Simulation summary

Crystal, Symmetry, Case, Method, Remark, net spin magnetic moment per cell [μ_B], max. atomic spin moment m_s [μ_B]
C, R-3m, "neutral C vacancy (site 2 of 2), 36-atom cell", rev-vdW-DF2, "doubtful: the moment doesn't fit the electron count, so bands are partly filled on this k-mesh", 1.549, 0.233